DFT results

compound & symmetry & system & functional & remark & result \\
\hline
c-Si & - & point defect Mn$_{\mathrm{Si}}$, charge -2, spin 5/2, about Td symmetry, nucleus: Si with 3 Si at 2.33 Å and 1 Mn at 2.43 Å, 2.43 Å from the atom with the most spin, mean of 4 alike & PBEsol on HSE06 geometries & - & atomic spin population (Voronoi partitioning) 0.045 electrons \\
aqueous SiF$_{3}$-SnH$_{3}$ + OH⁻ reaction (Si–Sn cleavage, SiGeSn cluster model) & - & 3 additional explicit H₂O, etchant at 1 mol L⁻¹, associative reaction path & ωB97M-V/SMD//B3LYP-D4 & this method missed its lab check & Gibbs free energy of association of the separated reactants into the reactant complex at 25 °C 35.8 kJ/mol; free-energy difference at 25 °C (first intermediate, an adduct, minus separated reactants) -68.1 kJ/mol; Gibbs energy of the Si–Sn cleavage transition state (TS2) at 25 °C measured from the reactants at infinite separation -49.6 kJ/mol; G$_{rel}$ of intermediate 2 after bond scission and attachment of a new group to the center (25 °C, reference: separated reactants) -69.5 kJ/mol; relative Gibbs energy of the third transition state (Si-O bond formation, 25 °C, separated reactants = 0) -66.0 kJ/mol; Gibbs free energy of intermediate 3 (bond cleaved, new group on the central atom) relative to the separated reactants at 25 °C -77.9 kJ/mol \\
HCOOH* dissociation into HCO* and OH* on Mo(110) & - & - & RPBE//rev-vdW-DF2 & - & activation energy (E$_{a}$) relative to the adsorbed reactant state 0.21 eV; E$_{TS}$ relative to the gas-phase reactant -0.46 eV \\
single I-for-Co substitution 3.8 Å under the terminating Si plane of CoSi$_{2}$(111) & - & - & rev-vdW-DF2 & - & height of I relative to the top atomic plane of the clean surface -3.45 Å; I displacement from the ideal lattice site 0.33 Å; distance between I and the closest Si atom 2.70 Å; Bader net atomic charge Q(I) -0.53 e; maximum host-atom displacement Δr$_{max}$ 1.01 Å \\
gas-phase dissociative electron attachment e⁻ + PHEt → PH + C2H5⁻ & - & - & PBE0-D3(BJ)//ωB97X-D3(BJ) & not checked against measurements & thermochemical threshold at 0 K 3.12 eV \\
Mo(CO)₆ on pristine freestanding graphene & - & non-dissociative adsorption, θ = 0.77 nm⁻² & RPBE-D3//r²SCAN+rVV10 & not checked against measurements & adsorbate binding energy E$_{b}$ (more negative = stronger binding) -0.38 eV \\
zircon (ZrSiO$_{4}$) & - & point defect V$_{\mathrm{Zr}}$, charge +1, spin 1/2, about C1 symmetry, nucleus: Zr with 8 O at 2.00 to 2.38 Å, 2.38 Å from the atom with the most spin & r²SCAN on HSE06 geometries & the state is in doubt; the sign means little, as η is near 1 & quadrupole interaction constant eQV_zz/h for zirconium-91 -41.0 MHz \\
gaseous WCl & - & name: tungsten monochloride & PBE0-D3(BJ)//ωB97X-D3(BJ) & not checked against measurements; includes a large, rough spin-orbit shift & vertical ionization energy 8.16 eV; adiabatic ionisation energy 7.97 eV; vertical electron affinity EA_v 1.32 eV; adiabatic electron affinity (EA_a) 1.35 eV; anion vertical electron detachment energy (VEDE) 1.42 eV \\
amorphous SiO2 with 4.1 OH per nm² & - & reaction O-H* + MoCp2H2 → O-MoH2(C5H5)* + CpH (MoCp2H2 = bis(cyclopentadienyl)dihydridomolybdenum), 1.45 nm² cell, gas at 10 Pa & transition-state theory on ωB97M-V//r²SCAN+rVV10 & r2SCAN+rVV10 missed its lab check on sticking probabilities; one patch of a glass that a learned potential made; the adsorbed and transition states count from slightly different forms of the surface; the product can fall back, so it assumes a further step that takes 1 s; the reference surface relaxed to a lower form; the slab has a lower form; with estimated vibrations & log10(r$_{net}$ / s⁻¹) per site at 150 °C, competing reactions neglected -10.3; log10(r$_{net}$ / s⁻¹) per site at 250 °C, competing reactions neglected -8.5; log10(r$_{net}$ / s⁻¹) per site at 350 °C, competing reactions neglected -6.6; log10(r$_{net}$ / s⁻¹) per site at 450 °C, competing reactions neglected -5.3 \\
layered hexagonal (held flat) AlN with Zn on 8.33% of the cation sites and Si on 8.33% of the cation sites & - & stress-free, one quasi-random Al40Zn4Si4N48 cell & r²SCAN+rVV10 & - & ECN(Al) 4.6; average first-shell bond length of Al 1.940 Å; ECN(Zn) 4.5; average first-shell bond length of Zn 2.042 Å; ECN(Si) 4.6; average first-shell bond length of Si 1.842 Å \\
Si2N2O & Cmc21 & F on O's site next to N on O's site, charge 0, Cs symmetry, local vibrational mode: the 2nd highest of 2, in a phonon gap & HSE06 at r²SCAN's lattice & its lab check passed, but had no case like this; may lie within the host's longitudinal optical band & harmonic vibrational frequency 804 cm^-1 \\
lone nickel (Ni) atom on free-standing monolayer h-BN with an isolated B vacancy, lattice stretched 4% in both in-plane directions & - & - & RPBE on r²SCAN+rVV10 geometries & the same calculation in r2SCAN+rVV10 missed its lab check & depth of the deepest binding site below the free-atom energy (positive if bound) 7.32 eV; E$_{TS}$ (through-sheet penetration, free atom = 0) -6.82 eV; energy at the most stable site relative to an adatom on the pristine sheet -6.60 eV; energy of the penetration transition state referenced to the adatom on the pristine sheet -6.10 eV \\
CHCC* dissociation into CH* and C2* on W(110) & - & - & rev-vdW-DF2 & this method missed its lab check & activation energy (E$_{a}$) relative to the adsorbed reactant state 0.34 eV \\
porous low-k organosilicate glass (SiCOH) with two methyl groups per three Si atoms (simulated as Si$_{27}$C$_{18}$O$_{45}$H$_{54}$) & - & reaction Si-CH3 + HF → Si-F + CH4 of one molecule with one Si-CH3 bond, at one 1.84 Å bond picked for a low transition state, with the attacked Si bonded to O at 1.62, O at 1.62, O at 1.63 and C at 1.84 Å, and the leaving C to H at 1.09, H at 1.09, H at 1.10 and Si at 1.84 Å at angles of 110°, 111° and 111° to the bond & r²SCAN+rVV10 & the glass is a bond-switching model & ΔE$_{ZPE}$ (free gas + empty glass → pre-reactive complex) 0.08 eV; zero-point vibrational energy (ZPVE) correction to the saddle-point energy relative to the free molecule and the gas-free glass -0.02 eV; zero-point contribution to the reaction energy (referenced to the isolated molecule and the empty glass, by-product in the gas phase) 0.04 eV \\
polar orthorhombic (Pca21) ZrO2 with Sc on 6.25% of the cation sites and compensating vacancies on 1.56% of the O sites & - & (111) film at 0% biaxial strain, one quasi-random Zr30Sc2O63 cell, uniform polarization reversal with the polar and spacer layers swapping roles & HSE06 on r²SCAN+rVV10 geometries & not checked against measurements & activation barrier for ferroelectric switching 34.5 meV per formula unit \\
Ni_6/W$_{2}$N(001), tetragonal β-Mo$_{2}$N prototype, unterminated & - & putative global minimum, unreacted with the surface & GGA-PBEsol & the same calculation in r2SCAN+rVV10 missed its lab check; rests on an intact structure that is metastable against reacting with the surface; the surface is metastable, as it has a lower form; the flat form isn't level & −E$_{form}$ per atom of the adsorbed cluster, relative to isolated adatoms (positive = stable) 0.02 eV; ΔE for detaching one adatom to infinite separation on the surface -0.02 eV; excess energy per atom relative to the bulk metal 0.20 eV; mean adsorption energy per atom relative to free atoms (positive = exothermic) 5.26 eV; E$_{frag}$ (4 + 2 atoms, fragments adsorbed) 0.69 eV; E$_{frag}$ (3 + 3 atoms, fragments adsorbed) 0.00 eV \\